Calculated properties

CaLaCd2 (No. 225), using the CaLaRh2 cell parameters by r²SCAN+rVV10 -> calculated band gap 0.0 eV
Rb2AuCuTe2 (No. 187), using the K2AuCuTe2 cell parameters by mTASK -> calculated band gap 0.0 eV
MgZr4Ag (No. 123), using the MgZr4Cu cell parameters by HSE -> calculated band gap 0.0 eV
ScZr2Si (No. 119), using the ScZr2Al cell parameters by vdW-DF -> calculated band gap 0.0 eV
ordered Sc0.5Ga0.5N (No. 166), uniaxial [0001] strain of -2% by TM -> calculated band gap 1.4 eV
MnRuPdAl (F-43m) by GGA-PBEsol (remark: not the ground state) -> calculated band gap 0.0 eV
Ta2WNb (No. 216), using the Ta2WMo cell parameters by HSEsol -> calculated band gap 0.0 eV
Na2HOBr (P21/m) by HSE -> calculated band gap 4.9 eV
hcp palladium (No. 194) by HSE -> calculated band gap 0.0 eV; vs experimental value: Pd (phase not stated): band gap = 0 eV (a metal, no gap)
InGa2AlP4 (No. 156) by HSEsol -> calculated band gap 1.8 eV
AgIrS2 (No. 166) by LC-ωPBE -> calculated band gap 6.9 eV
BaCaAg2Sn2 (No. 44) by HSE -> calculated band gap 0.0 eV